Compound & Symmetry & Case & Method & Remark & Result \\
\hline
(0 1 0) ordered Mg₀.₅Cd₀.₅S surface & Pmmn & 15.9 Å film & DFT (PBEsol) & - & surface energy 0.44 J/m² \\
Bi₆Se₄S₂Te₃ & Cm & - & vdW-DF2 & doubtful: it includes the strain energy of another functional's geometry & energy of mixing from Bi2Se2Te and Bi2S2Te in the R3m structure 3.979 meV/atom \\
Ti3Mo5 & C2/m & (010) surface, 4.5 Å film & HSE06 hybrid DFT & - & density of states within about 0.2 eV of the Fermi level 1.134 states/eV per atom \\
(0 1 0) CoScP surface & Pnma & 5.6 Å film & DFT (PBEsol) & - & density of states within about 0.2 eV of the Fermi level 0.705 states/eV per atom \\
Sn₃NiPd₁₂ & P4/mmm & neutral Pd vacancy (site 1 of 5), 32-atom cell, from the pure elements & PET-OMat-S (machine-learned potential) & - & defect formation energy 1.30 eV \\
ULa₃As₄ & Pm3̄m & - & r²SCAN+SOC & doubtful: it includes the strain energy of another functional's geometry & energy of mixing from UAs and LaAs in the Fm-3m structure 70.05 meV/atom \\
Mg2Pd3Zn4 & C2/m & (010) surface, 5.9 Å film & r2SCAN meta-GGA & - & mean distance to the nearest neighbour 2.591 Å; distance between the film's outermost nuclei 4.207 Å; shortest distance between two atoms 2.531 Å \\
ZnBeS₂ & - & film with its surfaces parallel to the (112̄0) planes, about 7 Å thick ({110} on the underlying cubic axes) & r²SCAN+rVV10 & - & ionization potential 6.58 eV \\